Computed values

[r²SCAN+rVV10] YSrCsBr6 (P-31c): ΔEf = -2.20 eV/atom
[r²SCAN+U] PdMnAgO4 (Imma): electron band mass = 0.65 m_0